formula	case	theory	remark	Mo 3d5/2 binding energy (referenced to the Fermi level, calibrated to one measured line) [eV]	Mo 3d5/2 chemical shift referenced to the substrate's own Mo 3d5/2 line [eV]
0.5 ML O(3-fold hollow)/Mo(110)-(2×1)	surface Mo atom (bonded to O and 10 Mo, and to Cl of the adsorbate; 1.1 Å below the adsorbate-free surface's top heavy atom; one of 2 alike) beside intact adsorbed MoCl5, coverage 0.89 per nm²	RPBE ΔSCF on r2SCAN+rVV10 geometries	its lab check passed, but had no case like this; partly dissociated, with a bond stretched by over 18%; at best metastable, as a reacted form is lower	228.10	0.20